Calculated properties

| Compound | Space group | System | Theory | Remark | Result |
|---|---|---|---|---|---|
| Rb2InBiI6 | R3 | - | MACE-MPA-0 (machine-learned potential) | - | arithmetic mean of the Voigt and Reuss shear moduli 3.82 GPa; polycrystalline Young's modulus (Hill) 10.35 GPa; maximum phonon frequency at Γ (simulation cell) 105.4 cm^-1; VRH Poisson's ratio 0.355; aggregate compressional wave velocity V$_P$ 2.035 km s⁻¹; speed of sound (shear waves, polycrystal) 0.965 km s⁻¹ |
| LaHS$_2$ | P2$_1$/m, no. 11 | (010) slab, 13.2 Å thick | HSEsol | - | valence band maximum below the vacuum level 6.2 eV |
| Ti$_4$Fe | I4/m, no. 87 | (100) slab, 10.6 Å thick | DFT (r2SCAN) | - | WF 3.8 eV |
| minium (Pb$_3$O$_4$) | - | $\mathrm{As_{O}}$ (site 2 of 2), substituted fraction x = 1/16 | DFT-PBEsol | - | total spin moment per cell 0.926 μB; largest local spin magnetic moment μ$_{spin}$ 0.254 μB |
| Ga$_4$AlN$_2$P$_3$ | R3m, no. 160 | (11-20) slab, 7.2 Å thick | SCAN+rVV10 | doubtful: it includes the strain energy of another functional's geometry | surface formation energy 0.7 J m-2 |
| CsMg2Zn2As3 | P-4m2 | neutral As vacancy (4-fold site), 32-atom cell | r²SCAN+D3(BJ)-ATM | doubtful | total spin moment per cell 0.333 μB; largest local spin magnetic moment μ$_{spin}$ 0.042 μB |
| PdAu$_3$In | Cmcm, no. 63 | - | MACE-MPA-0 (machine-learned potential) | - | lowest zone-center optical phonon frequency (negative if imaginary) 36.58 cm^-1 |
| Ti$_2$FeCoSb$_2$ | R3m, no. 160 | - | DFT-PBEsol | - | mean density of states in a window of roughly ±0.2 eV centred on E$_F$ 1.048 states/eV per atom; spin polarization near the Fermi level -45.99 %; arithmetic mean of the Voigt and Reuss shear moduli 60.15 GPa; polycrystalline Young's modulus (Hill) 159.1 GPa; c$_{11}$ 224.3 GPa; c$_{12}$ 107.7 GPa |
| La$_3$SmN$_4$ | Pm-3m, no. 221 | - | DFT-PBEsol | - | calculated band gap 0.0 eV |
| LiCaGaN2 | P21/c | (010) surface, 6.9 Å film | hybrid DFT (HSE06) | - | EA 1.9 eV |
| GeSi$_3$ | Cmcm, no. 63 | neutral $\mathrm{V_{Ge}}$, 32-atom simulation cell, +2.4% equibiaxial strain parallel to (010) | DFT-PBEsol | - | calculated E$_{LUMO}$ − E$_{HOMO}$ 0.000 eV |
| fcc Fe | Fm-3m, no. 225 | $\mathrm{Co_{Fe}}$, 12.5% Co doping | OFR2 | - | mean density of states in a window of roughly ±0.4 eV centred on E$_F$ 1.132 states/eV per atom; spin polarization near the Fermi level -56.72 %; total spin moment per cell 19.84 μB; largest local spin magnetic moment μ$_{spin}$ 2.614 μB |
| Rh$_2$CoSb | I4/mmm, no. 139 | (100) slab, 7.9 Å thick | SCAN+rVV10 | - | net spin moment 0.6 μB/atom |
| BaAu$_3$Ge | C2/m, no. 12 | $\mathrm{Ag_{Au}}$ (4-fold site), substituted fraction x = 1/18 | DFT (r2SCAN) | - | mean density of states in a window of roughly ±0.4 eV centred on E$_F$ 0.356 states/eV per atom |
| GdSI | Pmmn, no. 59 | - | rVV10+SOC | - | largest local spin magnetic moment μ$_{spin}$ 6.716 μB; magnitude of the largest atomic orbital magnetic moment 0.047 μB |
| YCoAl$_2$ | Cmcm, no. 63 | (001) slab, 7.0 Å thick | DFT-PBEsol | - | WF 4.0 eV |